Simulation summary

Crystal & Space group & System & Functional & Result \\
\hline
ordered Ge0.75Si0.25 & P3m1, No. 156 & In dopant on a Ge site (site 2 of 6), 1 in 24 & DFT (PBE) & a-axis length 4.029 Å; c 13.25 Å; ⟨d⟩ from the doped site to its 4 NNs 2.557 Å; relative change in volume per atom 1.517 % \\
CdZn3SO3 & Pm & under +1.5% of biaxial strain in the (001) plane (on the ordered crystal's own axes) & DFT (PBEsol) & a-axis length 5.555 Å; b lattice parameter 3.516 Å; c 6.127 Å \\
β-manganese(II) pyrovanadate & C2/m, No. 12 & Cu dopant on a Mn site, 1 in 6 & DFT (PBE) & a-axis length 6.623 Å; b lattice parameter 8.574 Å; c 5.065 Å; ⟨d⟩ from the doped site to its 6 NNs 2.283 Å; relative change in volume per atom 0.005 % \\
MoSi3C4 & P3m1, No. 156 & - & DFT (PBEsol) & a-axis length 3.089 Å; c 10.60 Å; density 4.328 g/cm³; avg. NN distance rNN 1.903 Å; smallest interatomic separation 1.882 Å \\
TiClF & P63/mmc, No. 194 & - & DFT (LDA) & a-axis length 4.039 Å; c 7.748 Å; density 3.103 g/cm³; avg. NN distance rNN 2.069 Å; smallest interatomic separation 1.937 Å \\
cadmium zirconate (CdZrO3) & R3c, No. 161 & Hf dopant on a Zr site, 1 in 6 & DFT (PBEsol) & a-axis length 5.547 Å; c 14.47 Å; ⟨d⟩ from the doped site to its 6 NNs 2.086 Å; relative change in volume per atom -0.367 % \\
titanium(IV) oxide (TiO2) & P6222, No. 180 & N dopant on an O site, 16.7% N & DFT (PBEsol) & a-axis length 5.725 Å; c 6.362 Å; ⟨d⟩ from the doped site to its 2 NNs 1.877 Å; relative change in volume per atom 2.407 % \\
HfZr3Si4S4 & I4mm & As substituting for Si, 25% As & DFT (r2SCAN) & a-axis length 5.078 Å; c 16.01 Å; ⟨d⟩ from the doped site to its 8 NNs 2.677 Å; relative change in volume per atom 1.359 % \\
diantimony trisulfide (Sb2S3) & R-3m, No. 166 & Pb dopant on a Sb site, under -0.5% of biaxial strain in the (0001) plane, 7.14% Pb & PBE+D3(BJ) & a-axis length 3.863 Å; c 27.36 Å; ⟨d⟩ from the doped site to its 6 NNs 2.925 Å; relative change in volume per atom 0.098 % \\
Ti2SiTe6 & C2/m, No. 12 & - & DFT (PBE) & a-axis length 20.27 Å; b lattice parameter 3.739 Å; c 6.701 Å; density 5.816 g/cm³; avg. NN distance rNN 2.750 Å; ∠(a, c) of the conventional cell 90.97 degrees \\
ordered LuTa0.5Nb0.5O4 & P2, No. 3 & - & DFT (r2SCAN) & a-axis length 5.064 Å; b lattice parameter 5.386 Å; c 5.253 Å; density 8.759 g/cm³; avg. NN distance rNN 1.967 Å; ∠(a, c) of the conventional cell 95.88 degrees \\
VW2N3 & Amm2 & Sn substituting for W (site 1 of 2), 10% Sn & DFT (r2SCAN) & a-axis length 2.830 Å; b lattice parameter 2.843 Å; c 14.72 Å; ⟨d⟩ from the doped site to its 6 NNs 2.309 Å; relative change in volume per atom 2.123 % \\
ordered Al2.5Ga0.5N2P & P31m, No. 157 & - & DFT (PBEsol) & a-axis length 5.837 Å; c 5.463 Å \\
ordered Sn0.25Ge0.75 & R3m, No. 160 & Sb dopant on a Ge site (next to 4 Ge), under +0.5% of biaxial strain in the (0001) plane ({111} on the underlying cubic axes), 1 in 21 & DFT (PBEsol) & a-axis length 4.191 Å; c 20.67 Å; ⟨d⟩ from the doped site to its 4 NNs 2.696 Å; relative change in volume per atom 1.114 % \\
Sr6Si4Sb7Se & P1 & close pair & DFT (r2SCAN) & a-axis length 9.664 Å; b lattice parameter 10.28 Å; c 13.27 Å; shortest Se–Se distance 3.885 Å \\
Sc2PbSnO6 & R3, No. 146 & - & DFT (PBEsol) & a-axis length 5.527 Å; c 14.65 Å \\